Computed values

With r2SCAN meta-GGA, we obtain for CsKLi2ZrTe4 (P2) an average Te-site bond length (3 nearest neighbors) of 2.804 Å.
Calculations on AgAuTe2 (C2/m, monoclinic) with r2SCAN meta-GGA yield an average Te-site bond length (3 nearest neighbors) of 2.706 Å.